Simulation summary

N1 Pd2 Zr4 [Fd$\bar{3}$m] by r2SCAN meta-GGA => mean phonon frequency ⟨ω⟩ for Zr atoms 165 1/cm, mean phonon frequency ⟨ω⟩ for Pd atoms 113 1/cm, mean phonon frequency ⟨ω⟩ for N atoms 429 1/cm
Cs2 O4 Ru1 [Pnma] by r2SCAN meta-GGA => Cs root mean square displacement (1D RMSD) at 0 K 0.050 angstrom, Ru root mean square displacement (1D RMSD) at 0 K 0.044 angstrom, O root mean square displacement (1D RMSD) at 0 K 0.082 angstrom
chalcopyrite CdSiAs$_{2}$, valence-band holes by r2SCAN + spin-orbit coupling => peak relaxation-time-normalized power factor at 300 K with S at least 100 μV K⁻¹ in absolute value 7.6 ×10¹⁰ W/(m K² s)
B2 NiGa [Pm$\bar{3}$m] by r2SCAN meta-GGA => average linear thermal expansion coefficient at 300 K 17.4 10⁻⁶/K, linear thermal expansivity α averaged over the range 300–1000 K 18.1 10⁻⁶/K, fully quasi-harmonic thermal expansion coefficient at 300 K 19.9 10⁻⁶/K, electronic thermal expansion coefficient α$_{el}$ 0.1 10⁻⁶/K, thermodynamic Gruneisen parameter (300 K) 2.70, thermal pressure coefficient at 300 K 9.0 MPa/K; vs lab value: linear thermal expansion coefficient = 15.7 10⁻⁶/K (293 K, provisional recommended values)
O8 Sn3 Sr2 [C2/m], temperature: 300 K by r2SCAN meta-GGA => 50% quantile of the κ$_{L}$-weighted phonon frequency distribution 57 1/cm, 90% quantile of the κ$_{L}$-weighted phonon frequency distribution 136 1/cm
F7 Ge1 Y1 [P2$_{1}$/c] by r2SCAN meta-GGA => average on-site force constant of Y 258 N/m, average on-site force constant of Ge 600 N/m, average on-site force constant of F 154 N/m
Al2 O8 Si2 Sr1 [P$\bar{3}$c1], temperature: 300 K by r2SCAN meta-GGA => third-order force as a percentage of the second-order force for classical thermal displacements 13, Γ$_{4ph}$ as a percentage of Γ$_{total}$ for heat-carrying phonons 7, percentage of lattice thermal conductivity from wave-like tunnelling 5
orthorhombic PdS2 [Pbca] by r2SCAN+rVV10 => percentage lattice strain Δa/a at 1% volume dilatation 0.03, axial strain ε$_{b}$ (%) at a volume strain of 1% 0.05, percent change in lattice parameter c per 1% change in volume 0.92
N6 Sr1 [Fddd] by r2SCAN meta-GGA => ε$_{∞}$ 2.84, ionic contribution to the dielectric constant 3.30, n 1.68, birefringence 0.362, electronic zero-frequency reflectivity R(0) 0.065, electronic polarizability volume 9.47 Å³ per formula unit
Se4 V2 Zr1 [Cm], temperature: 300 K by r2SCAN meta-GGA => third-order force as a percentage of the second-order force for classical thermal displacements 18, Γ$_{4ph}$ as a percentage of Γ$_{total}$ for heat-carrying phonons 3, percentage of lattice thermal conductivity from wave-like tunnelling 2
F1 O3 Sc1 Te1 [Pnna], temperature: 600 K by r2SCAN meta-GGA => frequency at which the normalised accumulated lattice thermal conductivity for 100 nm crystallites reaches 50% 76 1/cm, frequency at which the normalised accumulated lattice thermal conductivity for 100 nm crystallites reaches 90% 373 1/cm
C$_{6}$H$_{4}$Cl$_{3}$CsN$_{2}$O$_{3}$ [P2$_{1}$/m] by r2SCAN+rVV10 (remark: has imaginary modes) => largest imaginary phonon frequency -52 1/cm, phonon cut-off frequency ν$_{max}$ 3638 1/cm
Ge1 S4 Zn2 [I$\bar{4}$2m] by r2SCAN meta-GGA (remark: signs depend on the cell's orientation) => piezoelectric tensor component e$_{14}$ 0.08 C/m², piezoelectric tensor component e$_{36}$ 0.18 C/m²
YTaO4 [P21/c], holes by HSE06 + spin-orbit coupling => max. power factor/τ (T = 300 K) 9.0 ×10¹⁰ W/(m K² s), max. power factor/τ (T = 600 K) 21 ×10¹⁰ W/(m K² s), max. power factor/τ (T = 900 K) 31 ×10¹⁰ W/(m K² s)
Ca1 La1 Mo2 O8 [I$\bar{4}$] by HSE06 hybrid DFT => ε$_{∞}$ 4.20, n 2.05, birefringence 0.022, electronic zero-frequency reflectivity R(0) 0.118, electronic polarizability volume 20.2 Å³ per formula unit
BiNb3O9 [P21/m], holes by r2SCAN + spin-orbit coupling => max. power factor/τ (T = 300 K) 12 ×10¹⁰ W/(m K² s), max. power factor/τ (T = 600 K) 20 ×10¹⁰ W/(m K² s), max. power factor/τ (T = 900 K) 23 ×10¹⁰ W/(m K² s)
La2MgSnO6 [P21/c], at 300 K by r2SCAN meta-GGA => third-order force as a percentage of the second-order force for classical thermal displacements 15, Γ$_{4ph}$ as a percentage of Γ$_{total}$ for heat-carrying phonons 5, percentage of lattice thermal conductivity from wave-like tunnelling 8
O8 Sn1 Ti3 [P2], temperature: 600 K by r2SCAN meta-GGA => lattice thermal conductivity (κ$_{l}$) along [100] 4.3 W/(m·K), lattice thermal conductivity along the b axis 3.0 W/(m·K), lattice part of the thermal conductivity along c 5.0 W/(m·K)
Co1 O4 Sb2 [P4$_{2}$/m], temperature: 300 K by r2SCAN+U => frequency at which the normalised accumulated lattice thermal conductivity for 100 nm crystallites reaches 50% 52 1/cm, frequency at which the normalised accumulated lattice thermal conductivity for 100 nm crystallites reaches 90% 255 1/cm
B7 Na3 O12 [P$\bar{1}$] by r2SCAN meta-GGA => frequency of the most intense IR-active phonon 901 1/cm, absolute infrared intensity of the most intense band 2410 km/mol, sum of infrared (IR) band intensities 17396 km/mol, max. polar LO freq. 1526 1/cm
La2 Ni1 O6 Sn1 [P2$_{1}$/c], temperature: 600 K by r2SCAN+U => third-order force as a percentage of the second-order force for classical thermal displacements 21, Γ$_{4ph}$ as a percentage of Γ$_{total}$ for heat-carrying phonons 10, percentage of lattice thermal conductivity from wave-like tunnelling 24
Cr1 Ga1 Mg1 S4 [Imma] by r2SCAN meta-GGA => phonon free energy at 50 K 45 meV atom⁻¹, phonon free energy at 100 K 43 meV atom⁻¹, phonon free energy at 200 K 30 meV atom⁻¹, phonon free energy at 298 K 9 meV atom⁻¹, phonon free energy at 600 K -98 meV atom⁻¹, phonon free energy at 1000 K -298 meV atom⁻¹
Ge3TeSe2 [P21/m], electrons by HSE06 + spin-orbit coupling => thermopower at 300 K for a doping level of 1e+18 cm⁻³ -391 μV/K, thermopower at 300 K for a doping level of 1e+19 cm⁻³ -204 μV/K, thermopower at 300 K for a doping level of 1e+20 cm⁻³ -68 μV/K, thermopower at 300 K for a doping level of 1e+21 cm⁻³ -49 μV/K
Ag3 P11 [Cm] by r2SCAN meta-GGA => max. polar LO freq. 482 1/cm
Au1 Si1 Y1 [P6$_{3}$/mmc], Si 2p core-level photoemission, reference: silicon, in space group 227 by r2SCAN meta-GGA => binding energy relative to the Fermi level 98.64 eV, XPS chemical shift -0.15 eV, initial-state core-level shift 0.24 eV, BE shift due to core-hole screening -0.40 eV
Dy2O2S [P-3m1], holes by r2SCAN + spin-orbit coupling => thermopower at 300 K for a doping level of 1e+18 cm⁻³ 562 μV/K, thermopower at 300 K for a doping level of 1e+19 cm⁻³ 366 μV/K, thermopower at 300 K for a doping level of 1e+20 cm⁻³ 190 μV/K, thermopower at 300 K for a doping level of 1e+21 cm⁻³ 66 μV/K
Al1 Cd1 S1 Sb1 [R3m] by r2SCAN+rVV10 => theoretical direct band gap 0.64 eV, theoretical energy gap including spin-orbit interaction 0.44 eV
ZnRuTeO6 [P42nm] by r2SCAN meta-GGA => average on-site force constant of Zn 162 N/m, average on-site force constant of Ru 520 N/m, average on-site force constant of Te 576 N/m, average on-site force constant of O 229 N/m
Ag1 K2 Sb1 [Cmcm], n-type carriers by r2SCAN + spin-orbit coupling => thermopower at 900 K for a doping level of 1e+18 cm⁻³ -578 μV/K, thermopower at 900 K for a doping level of 1e+19 cm⁻³ -382 μV/K, thermopower at 900 K for a doping level of 1e+20 cm⁻³ -206 μV/K, thermopower at 900 K for a doping level of 1e+21 cm⁻³ -112 μV/K
Bi1 La1 O1 Zn1 [P4/nmm] by r2SCAN meta-GGA (remark: may be too low, without LO-TO splitting) => phonon cut-off frequency ν$_{max}$ 472 1/cm
ordered Ba$_{0.8}$Ca$_{0.2}$F$_{2}$ [I4/m] by r2SCAN meta-GGA => constant-volume specific heat capacity at 298 K 0.443 J g⁻¹ K⁻¹
YHfSbO6 [P-31c], holes by HSE06 + spin-orbit coupling (remark: The holes are so heavy that they may hop rather than move in bands, which the calculation assumes) => thermopower at 300 K for a doping level of 1e+18 cm⁻³ 813 μV/K, thermopower at 300 K for a doping level of 1e+19 cm⁻³ 615 μV/K, thermopower at 300 K for a doping level of 1e+20 cm⁻³ 417 μV/K, thermopower at 300 K for a doping level of 1e+21 cm⁻³ 222 μV/K